Task: estimate the rev-vdW-DF2//r2SCAN+rVV10 result for the ligand transfer F* + TiCl4 → Cl* + TiFCl3, which hands Cl to a top Hf atom (originally bonded to 6 F; already with 1 Cl in place of as many F) on HfF4 (100) surface (1.52 nm² cell) (remark: not checked against measurements).
Answer: energy of the most strongly bound state found relative to the separated reactants -0.48 eV and ΔE_rxn from the most strongly bound state found to the separated products 0.76 eV

Task: estimate the r2SCAN with a full core hole result for an O atom (neighbours Zn at 1.88 Å (which has 4 O), Zn at 1.99 Å (5 O), Zn at 2.03 Å (5 O), Zn at 2.13 Å (5 O)) in amorphous oxide of In and Zn in the atomic ratio 1:5 (defect-free, quenched sample 4, 1 eV broadening, energy scale calibrated to ZnO's measured peak) (remark: not checked against measurements; a learned potential made the glass).
Answer: oxygen K-edge photoabsorption cross section at peak 1 of 3 0.91 Mb, O K-edge XANES peak height (absolute cross section, 2nd of 3 peaks) 0.69 Mb and O K-edge XANES peak cross-section (peak 3 of 3) 0.69 Mb

Task: estimate the CCSD(T)//ωB97X-D3(BJ) result for the gas-phase ligand exchange SiH2I2 + SiH2I2 → SiHI3 + SiH3I (remark: not checked against measurements; its basis overbinds saddles with such heavy atoms, so the barrier is probably too low).
Answer: ΔH‡(298 K) relative to separated reactants on the singlet surface 170.0 kJ/mol

Task: estimate the r2SCAN result for an O atom (bonded to 2 In and 2 Zn; 3.09 Å from the defect) at interstitial H (charge -1; as a hydroxyl; nearest metals In at 2.4 Å, In at 2.5 Å, Zn at 2.6 Å, In at 2.7 Å and In at 2.8 Å) in amorphous oxide of In and Zn in the atomic ratio 2:1 (remark: not checked against measurements; a learned potential made the glass; it may ionize in a larger cell; metals trap two of the electrons, and in HSE06 such forms are almost never as stable as charge +1; includes a lasting rearrangement of the glass; without the cell's charged background, about 0.2 eV higher per unit of positive charge; with the core hole its sign may differ).
Answer: O 1s XPS binding energy shift (initial-state approximation) referenced to the mean of all O sites in the defect-free film 0.28 eV and initial-state O 1s core-level binding energy shift relative to the same atom in the defect-free structure -0.10 eV

Q: What does RPBE//rev-vdW-DF2 give for RuF5* → RuF4* + F* on Ru(0001) precovered with 11.8 Si/nm² (1.02 nm² cell) (remark: the layer has a lower arrangement that the search missed; an earlier saddle may be higher; a reactant or product has no intact minimum; further bonds break past the saddle; it binds differently on the clean surface)?
A: The transition-state destabilisation relative to the clean surface, both energies referenced to the gas (positive = less stable) is -1.13 eV.

Task: estimate the r2SCAN result for diffusion of the pair of substitutional Ag and a vacancy on Al sites along the coincidence interface of Al3Sc(111) with O-terminated α-quartz SiO2(0001) (matched at 3:4 surface cells, rotated by 30°, SiO2 strained by 1.7% and 1.7%) (remark: this method missed its lab check; an idealized interface; a lower structure may exist).
Answer: diffusion barrier along [10-1] 2.06 eV, diffusion barrier along [-12-1] 2.06 eV, excess migration barrier over bulk for the easiest direction 0.95 eV and migration barrier in the easiest direction minus the bulk's, plus the segregation energy -0.88 eV

Q: What does r2SCAN-D4//ωB97X-D3(BJ) give for the ligand-exchange pathway from WH3Br2 + AlH3 to WH4Br + AlH2Br in the gas phase (remark: not checked against measurements; strong spin-orbit coupling is left out)?
A: The ΔH_rxn at 298 K is -3.7 kJ/mol.

Q: What does r2SCAN on HSE06 geometries give for W_Hf-V_O in hafnium zirconate (Pc, monoclinic) (polar orthorhombic phase, Hf and Zr in alternate (001) planes, charge +1, spin 1/2, on the O site with 2 Hf and 2 Zr at a mean 2.19 Å, about C1 symmetry, nucleus: O with 1 W at 1.94 Å, 1 Hf at 2.19 Å and 1 Zr at 2.21 Å, 1.94 Å from the atom with the most spin) (remark: in a test radical the isotropic part was over 25% off the all-electron value)?
A: The ¹⁷O A_iso is -4.98 MHz and the anisotropic ¹⁷O hyperfine coupling constant b (A∥ = a + 2b) is -6.93 MHz.